First-principles data

| crystal | symmetry | functional | remark | magnetic moment [Bohr magnetons per atom] | experimental value |
|---|---|---|---|---|---|
| V₆O₁₃ | C2/m | revPBE+D3 | - | 0.21 | - |
| CsGdCdSe₃ | Cmcm | r2SCAN+rVV10 | in its own antiferromagnetic order | 0.00 | - |
| orthorhombic Cr₇C₃ | - | vdW-DF3-opt2 | - | 0.00 | - |
| α-CoI₂ | - | revPBE+D3 | D3 may have made this false; in its own antiferromagnetic order | 0.00 | - |
| Cr3Si | Pm-3n | PBE0 | in its own antiferromagnetic order | 0.00 | - |
| FePS₃ | C2/m | PBE0 | in its own antiferromagnetic order | 0.00 | - |
| rocksalt EuTe | - | rev-vdW-DF2 | - | 3.50 | - |
| Ca₄GdO(BO₃)₃ | Cm | rVV10 | - | 0.39 | - |
| CaFeSi2O6 | C2/c | BLYP | in its own antiferromagnetic order | 0.00 | - |
| pyrophanite (MnTiO₃) | - | HSE06 | in its own antiferromagnetic order | 0.00 | - |
| pyrite-type MnSe₂ | Pa-3 | LAK | in its own antiferromagnetic order | 0.00 | MnSe2 (P-3m1): saturation moment per atom 1.3 μB (monolayer, film, approximate, MBE-grown on GaSe-seeded GaAs) |
| zircon-type YCrO₄ | - | vdW-DF3-opt2 | - | 0.17 | - |